a-InGaZnO₄:H_i (realization no. 4 of the 168-atom cell, electron chemical potential at the CBM, atomic reference ½H₂) was studied in HSE06 (remark: a learned potential made the glass; not checked against measurements), where its formation energy at the most stable site (charge +1) equals -1.11 eV and its formation energy at the most stable site (charge -1, counting only the hydride at -1) equals 0.67 eV. Within HSE06, H_i defect in amorphous In-Ga-Zn oxide, cation ratio In:Ga:Zn = 1:2:1 (mean over samples, Fermi level at the conduction band minimum, against ½H₂) (remark: a learned potential made the glass; not checked against measurements) is found to have a formation energy at the most stable site (charge +1) of -0.87 eV and a formation energy at the most stable site (charge -1, counting only the hydride at -1) of 0.43 eV. oxygen vacancy (V_O) in amorphous gallium zinc oxide with Ga:Zn = 1:5 (realization no. 4 of the 150-atom cell, electron chemical potential at the CBM, atomic reference ½O₂) was studied in HSE06 (relaxed in HSE06) (remark: a learned potential made the glass; not checked against measurements), where its formation energy at the most stable site (charge +2) equals 3.16 eV and its formation energy at the most stable site (charge 0) equals 2.88 eV. interstitial H in amorphous In-Ga-Zn oxide (In:Ga:Zn = 3:1:2) (mean over samples, Fermi level at the conduction band minimum, against ½H2) was studied in r²SCAN (remark: a learned potential made the glass; not checked against measurements), where its formation energy at the most stable site (charge +1) equals -1.45 eV and its formation energy at the most stable site (charge -1, counting only the hydride at -1) equals 0.94 eV. oxygen vacancy (V_O) in amorphous indium gallium oxide with In:Ga = 1:2 (realization no. 4 of the 180-atom cell, electron chemical potential at the CBM, atomic reference ½O₂) was studied in HSE06 (remark: a learned potential made the glass; not checked against measurements; corrected for the glass's own relaxation), where its formation energy at the most stable site (charge +2) equals 2.45 eV. amorphous gallium zinc oxide (Ga:Zn = 5:1 in atomic ratio) with interstitial hydrogen (realization no. 5 of the 174-atom cell, electron chemical potential at the CBM, atomic reference ½H₂) was studied in r²SCAN (remark: a learned potential made the glass; not checked against measurements), where its formation energy at the most stable site (charge +1) equals -0.40 eV, its formation energy at the most stable site (charge -1, counting only the hydride at -1) equals 0.25 eV and its formation energy at the most stable site (charge -1, as a hydroxyl beside two trapped electrons) equals 0.09 eV. amorphous indium zinc oxide (In:Zn = 5:1 in atomic ratio) with interstitial hydrogen (realization no. 5 of the 174-atom cell, electron chemical potential at the CBM, atomic reference ½H₂) was studied in HSE06 (relaxed in HSE06) (remark: a learned potential made the glass; not checked against measurements; includes a lasting rearrangement of the glass), where its formation energy at the most stable site (charge -1, as a hydroxyl beside two trapped electrons) equals -0.16 eV. Within r²SCAN, missing oxygen atom in amorphous In-Ga-Zn oxide with In, Ga and Zn in the atomic ratio 2:1:2 (realization no. 4 of the 161-atom cell, electron chemical potential at the CBM, atomic reference ½O₂) (remark: a learned potential made the glass; not checked against measurements) is found to have a formation energy at the most stable site (charge 0) of 2.50 eV. Within HISS, amorphous indium gallium oxide (In:Ga = 3:1 in atomic ratio) with interstitial hydrogen (realization no. 3 of the 180-atom cell, electron chemical potential at the CBM, atomic reference ½H₂) (remark: a learned potential made the glass; not checked against measurements) is found to have a formation energy at the most stable site (charge +1) of -1.03 eV, a formation energy at the most stable site (charge -1, counting only the hydride at -1) of 0.80 eV and a formation energy at the most stable site (charge -1, as a hydroxyl beside two trapped electrons) of 0.33 eV. Within r²SCAN, interstitial H in amorphous In-Zn oxide (In:Zn = 1:3) (153-atom sample no. 4, Fermi level at the conduction band minimum, against ½H2) (remark: a learned potential made the glass; not checked against measurements) is found to have a formation energy at the most stable site (charge +1) of -1.09 eV and a formation energy at the most stable site (charge -1, counting only the hydride at -1) of 1.22 eV. Within DD-PBE0, missing oxygen atom in amorphous In-Ga-Zn oxide with In, Ga and Zn in the atomic ratio 1:4:1 (realization no. 6 of the 174-atom cell, electron chemical potential at the CBM, atomic reference ½O₂) (remark: a learned potential made the glass; not checked against measurements) is found to have a formation energy at the most stable site (charge +2) of 4.36 eV and a formation energy at the most stable site (charge 0) of 2.74 eV. Within HISS, amorphous indium zinc oxide (In:Zn = 1:2 in atomic ratio) with interstitial hydrogen (realization no. 4 of the 156-atom cell, electron chemical potential at the CBM, atomic reference ½H₂) (remark: a learned potential made the glass; not checked against measurements) is found to have a formation energy at the most stable site (charge +1) of -1.05 eV and a formation energy at the most stable site (charge -1, counting only the hydride at -1) of 0.65 eV. Within DD-PBE0, amorphous indium gallium oxide (In:Ga = 1:5 in atomic ratio) with interstitial hydrogen (realization no. 7 of the 180-atom cell, electron chemical potential at the CBM, atomic reference ½H₂) (remark: a learned potential made the glass; not checked against measurements) is found to have a formation energy at the most stable site (charge +1) of -0.11 eV and a formation energy at the most stable site (charge -1, counting only the hydride at -1) of -0.07 eV. Within DD-PBE0, V_O defect in amorphous In₂O₃ (realization no. 6 of the 180-atom cell, electron chemical potential at the CBM, atomic reference ½O₂) (remark: a learned potential made the glass; not checked against measurements) is found to have a formation energy at the most stable site (charge 0) of 2.43 eV. H_i defect in amorphous In-Ga-Zn oxide, cation ratio In:Ga:Zn = 3:1:1 (realization no. 1 of the 168-atom cell, electron chemical potential at the CBM, atomic reference ½H₂) was studied in HSE06 (relaxed in HSE06) (remark: a learned potential made the glass; not checked against measurements), where its formation energy at the most stable site (charge +1) equals -1.25 eV and its formation energy at the most stable site (charge -1, counting only the hydride at -1) equals 0.94 eV. Within HSE06, amorphous gallium zinc oxide (Ga:Zn = 1:2 in atomic ratio) with interstitial hydrogen (mean over samples, Fermi level at the conduction band minimum, against ½H₂) (remark: a learned potential made the glass; not checked against measurements) is found to have a formation energy at the most stable site (charge +1) of -0.73 eV and a formation energy at the most stable site (charge -1, counting only the hydride at -1) of 0.10 eV. Within HSE06, oxygen vacancy (V_O) in amorphous indium zinc oxide with In:Zn = 1:5 (realization no. 2 of the 150-atom cell, electron chemical potential at the CBM, atomic reference ½O₂) (remark: a learned potential made the glass; not checked against measurements) is found to have a formation energy at the most stable site (charge +2) of 1.40 eV and a formation energy at the most stable site (charge 0) of 2.60 eV. Within HSE06 (relaxed in HSE06), an O vacancy in amorphous Ga-Zn oxide (Ga:Zn = 1:1) (162-atom sample no. 7, Fermi level at the conduction band minimum, against ½O2) (remark: a learned potential made the glass; not checked against measurements) is found to have a formation energy at the most stable site (charge +2) of 3.31 eV and a formation energy at the most stable site (charge 0) of 3.03 eV. amorphous indium gallium oxide (In:Ga = 1:1 in atomic ratio) with interstitial hydrogen (realization no. 4 of the 180-atom cell, electron chemical potential at the CBM, atomic reference ½H₂) was studied in r²SCAN (remark: a learned potential made the glass; not checked against measurements), where its formation energy at the most stable site (charge +1) equals -1.35 eV and its formation energy at the most stable site (charge -1, counting only the hydride at -1) equals 0.65 eV. H_i defect in amorphous In-Ga-Zn oxide, cation ratio In:Ga:Zn = 2:2:1 (realization no. 7 of the 168-atom cell, electron chemical potential at the CBM, atomic reference ½H₂) was studied in HSE06 (remark: a learned potential made the glass; not checked against measurements; includes a lasting rearrangement of the glass), where its formation energy at the most stable site (charge -1, as a hydroxyl beside two trapped electrons) equals 0.00 eV. Within HSE06 (relaxed in HSE06), H_i defect in amorphous In-Ga-Zn oxide, cation ratio In:Ga:Zn = 1:1:4 (realization no. 5 of the 156-atom cell, electron chemical potential at the CBM, atomic reference ½H₂) (remark: a learned potential made the glass; not checked against measurements) is found to have a formation energy at the most stable site (charge +1) of -0.95 eV and a formation energy at the most stable site (charge -1, counting only the hydride at -1) of 0.60 eV. an O vacancy in amorphous In-Ga-Zn oxide (In:Ga:Zn = 4:1:1) (174-atom sample no. 1, Fermi level at the conduction band minimum, against ½O2) was studied in HSE06 (remark: a learned potential made the glass; not checked against measurements; corrected for the glass's own relaxation), where its formation energy at the most stable site (charge +2) equals 1.17 eV. Within HISS, missing oxygen atom in amorphous In-Ga-Zn oxide with In, Ga and Zn in the atomic ratio 3:2:1 (realization no. 6 of the 174-atom cell, electron chemical potential at the CBM, atomic reference ½O₂) (remark: a learned potential made the glass; not checked against measurements) is found to have a formation energy at the most stable site (charge +2) of 2.82 eV and a formation energy at the most stable site (charge 0) of 2.96 eV. Within DD-PBE0, oxygen vacancy (V_O) in amorphous indium gallium oxide with In:Ga = 2:1 (mean over samples, Fermi level at the conduction band minimum, against ½O₂) (remark: a learned potential made the glass; not checked against measurements) is found to have a formation energy at the most stable site (charge +2) of 2.00 eV and a formation energy at the most stable site (charge 0) of 2.37 eV. Within HSE06, amorphous indium zinc oxide (In:Zn = 2:1 in atomic ratio) with interstitial hydrogen (mean over samples, Fermi level at the conduction band minimum, against ½H₂) (remark: a learned potential made the glass; not checked against measurements) is found to have a formation energy at the most stable site (charge +1) of -1.59 eV and a formation energy at the most stable site (charge -1, counting only the hydride at -1) of 0.93 eV. Within HSE06 (relaxed in HSE06), interstitial H in amorphous In-Ga-Zn oxide (In:Ga:Zn = 4:2:3) (168-atom sample no. 5, Fermi level at the conduction band minimum, against ½H2) (remark: a learned potential made the glass; not checked against measurements; includes a lasting rearrangement of the glass) is found to have a formation energy at the most stable site (charge -1, as a hydroxyl beside two trapped electrons) of 0.34 eV. Within DD-PBE0, H_i defect in amorphous In-Ga-Zn oxide, cation ratio In:Ga:Zn = 1:1:2 (realization no. 7 of the 162-atom cell, electron chemical potential at the CBM, atomic reference ½H₂) (remark: a learned potential made the glass; not checked against measurements; corrected for the glass's own relaxation) is found to have a formation energy at the most stable site (charge +1) of -0.52 eV. an O vacancy in amorphous In-Ga-Zn oxide (In:Ga:Zn = 1:3:2) (168-atom sample no. 1, Fermi level at the conduction band minimum, against ½O2) was studied in DD-PBE0 (remark: a learned potential made the glass; not checked against measurements; corrected for the glass's own relaxation), where its formation energy at the most stable site (charge +2) equals 3.58 eV. amorphous indium tungsten oxide (In:W = 14:1 in atomic ratio) with interstitial hydrogen (realization no. 1 of the 156-atom cell, electron chemical potential at the CBM, atomic reference ½H₂) was studied in DD-PBE0 (remark: a learned potential made the glass; not checked against measurements; includes a lasting rearrangement of the glass), where its formation energy at the most stable site (charge -1, as a hydroxyl beside two trapped electrons) equals 0.17 eV.